At the Boltzmann equation in PET-OMat, on a structure that the potential relaxed and DFT didn't level, CuCrSbO₆ in P4₂nm, no. 102 (temperature: 300) shows an average phonon linewidth as a percentage of frequency at 300 K from a BTE calculation with a machine learning potential (MLP) of 1.51 %, a proportion of lattice thermal conductivity due to interband phonon tunnelling at 300 K (Boltzmann transport, machine-learned interatomic potential) of 3.37 %, a four-phonon scattering rate normalized to the total rate for heat-carrying phonons at 300 K (BTE with MLP force constants) of 4.1 % and a phonon mean-free-path at a normalised accumulated thermal conductivity of 0.5 at 300 K (Peierls–Boltzmann equation, ML interatomic potential) of 37.0 nm.